Calculated properties

* Au3InGa2Sb2 in Pmm2: GGA-PBEsol calculated band gap 0.00 eV
* chalcopyrite InLiTe2: HSE06 hybrid DFT calculated widest gap in the density of states around EF 2.330 eV, calculated energy separation between the highest filled and lowest empty states 2.330 eV [expt.: band gap = 1.46 eV (chalcopyrite)]
* magnesium nickel phosphide (Mg2Ni3P) in R-3m, neutral V_P center, 24-atom cell, from the pure elements: PET-OMAD-S (machine-learned potential) formation energy 3.13 eV
* HfTaCN in P1, Zr substituting for Hf (site 2 of 3), 1 in 6: GGA-PBE (remark: doubtful: it includes the strain energy of another functional's geometry) energy of substitution 0.00 eV